When antiperovskite CTi₃Tl is calculated with r2SCAN meta-GGA, the bulk modulus B is 155 GPa.
We ran r2SCAN meta-GGA on C₆Hf₅Nb (space group C2/m) and found that its bulk modulus B is 258 GPa.
We ran DFT (PBEsol) on CoN (space group F4̄3m) and found that its bulk modulus B is 277 GPa.
We ran r2SCAN meta-GGA on Heusler Co2TiAl (space group Fm-3m) and found that its bulk modulus B is 173 GPa.